According to rev-vdW-DF2, Ba incorporated on the Cs sublattice in Cs₂CaF₄ (space group I4/mmm) (1-in-10 replacement) (remark: doubtful: it includes the strain energy of another functional's geometry) has a substitutional energy of 0.79 eV.
At the TM level, Cd incorporated on the Ag sublattice in Sr₂AgGa₃Al₄ (space group P-4m2) (1-in-4 replacement) (remark: doubtful: it includes the strain energy of another functional's geometry) shows a substitutional energy of 0.16 eV.
According to r²SCAN+SOC, Pb substituting for Al (9-fold site) in La3Cu2Al3 (space group P21/m) (1 in 12) (remark: doubtful: it includes the strain energy of another functional's geometry) has a substitutional energy of -0.68 eV.
At the r²SCAN+SOC level, Li incorporated on the Cd sublattice (site 5 of 5) in Cd₅Zn₂Se₃Te₄ (space group P1) (1-in-10 replacement) (remark: doubtful: it includes the strain energy of another functional's geometry) shows a substitutional energy of -0.20 eV.
At the PBEsol level, Hf incorporated on the Y sublattice in YNi₅B₂ (space group Immm) (1-in-4 replacement) shows a substitutional energy of -0.03 eV.
At the SevenNet-0 (machine-learned potential) level, Pt incorporated on the Co sublattice (14-fold site) in Co₅Al₆ (space group C2/m) (1-in-15 replacement) shows a substitutional energy of -0.69 eV.
According to rev-vdW-DF2, Ga substituting for In (site 2 of 2) in In2Al3PAs4 (space group R3m) (1 in 8) (remark: doubtful: it includes the strain energy of another functional's geometry) has a substitutional energy of -0.41 eV.
According to HSE06, Bi incorporated on the Sn sublattice (site 2 of 3) in SnGeTe₂ (space group C2) (1-in-9 replacement) (remark: doubtful: it includes the strain energy of another functional's geometry) has a substitutional energy of 0.83 eV.
According to r2SCAN, As incorporated on the N sublattice (site 3 of 4) in Sc₇AlN₈ (space group P2/m) (1-in-16 replacement) (remark: doubtful: a reported test of magnetic order or of stability may not show what is said of it) has a substitutional energy of 5.03 eV.
According to HSE06, Cl incorporated on the F sublattice in Cs₄HF₃ (space group Pm-3m) (1-in-12 replacement) (remark: doubtful: it includes the strain energy of another functional's geometry) has a substitutional energy of 1.52 eV.
At the HSE06 level, Pb substituting for Al in Zr2ZnAl (space group I4/mmm) (1 in 8) shows a substitutional energy of 0.50 eV.
According to HSE06, K incorporated on the Rb sublattice in Rb₂Ag₂ZrSe₂Te₂ (space group C2) (1-in-8 replacement) has a substitutional energy of 0.09 eV.
At the r2SCAN level, Si substituting for N in K2N2F (space group P-1) (1 in 14) shows a substitutional energy of 1.34 eV.
At the HSE06 level, Ag incorporated on the Hg sublattice in HgZn₂Te₃ (space group C2) (1-in-4 replacement) (remark: doubtful: it includes the strain energy of another functional's geometry) shows a substitutional energy of 0.68 eV.
According to HSE06, Pd incorporated on the Ge sublattice in germanium disulfide (space group I-42d) (1-in-10 replacement) (remark: doubtful: it includes the strain energy of another functional's geometry) has a substitutional energy of 2.89 eV.
According to r²SCAN+rVV10, K substituting for Hf (15-fold site) in Hf5Si3 (space group P63/mcm) (1 in 20) (remark: doubtful: it includes the strain energy of another functional's geometry) has a substitutional energy of 4.45 eV.